Calculated properties

At the r2SCAN+rVV10 level, SiMe3Cl adsorbed on Si0.5Ge0.5(100)-(2×1), with one H on each dimer atom (coverage 0.82 per nm², intact) (remark: one random arrangement of the alloy) shows a shortest nonbonded distance from adsorbate Cl to surface Ge of 3.87 Å and a largest change in Si-Cl bond length on adsorption of 0.011 Å.
At the r2SCAN+rVV10 level, SiMeCl3 adsorbed on bare Ge(100), with buckled dimers (p(2×2)) (coverage 0.78 per nm², intact) (remark: at best metastable, as a reacted form is lower in r2SCAN+rVV10) shows a shortest nonbonded distance from adsorbate Cl to surface Ge of 3.11 Å, a largest change in Si-Cl bond length on adsorption of 0.022 Å, a largest change in Si-C bond length on adsorption of -0.005 Å and a largest change in C-H bond length on adsorption of 0.001 Å.